First-principles data

- CaZn2SeO6 [R3]: DFT (PBEsol) (remark: doubtful) harmonic mean of the directional hole effective masses 4.784 m₀
- BaMgPt$_2$Zn [I$\bar{4}$m2]: DFT (PBEsol) volume per atom 21.1 A^3/atom
- Ti$_6$Te$_3$Se [Amm2]: DFT (LDA) near-Fermi-level density of states (DOS, window half-width ≈ 0.4 eV) 0.836 states/eV per atom
- Zr$_2$VCr [R$\bar{3}$m], same cell size and shape as Zr$_2$VMo: HISS near-Fermi-level density of states (DOS, window half-width ≈ 0.4 eV) 0.507 states/eV per atom, spin polarization near the Fermi level -26.26 %, maximum site-projected spin moment 3.772 Bohr magnetons